an O vacancy with added 2 F near the interface of SiO2 on the polar faces of GaN, 0.7 Å into the amorphous SiO2 from interface 1, the Ga face, (0001), of GaN against SiO2 by hybrid DFT (HSE06) (remark: one site in one model; shallow levels aren't counted) -> stable charge across the gap of GaN 0.00 e
N dangling bond (backed by three Ga) with O in place of the N near the interface of Si3N4 on the polar faces of GaN, 1.0 Å from the Si3N4/N-face GaN(000-1) interface (interface 2), on the GaN side by DFT (r2SCAN) (remark: one site in one model; shallow levels aren't counted) -> stable charge across the gap of GaN 0.00 e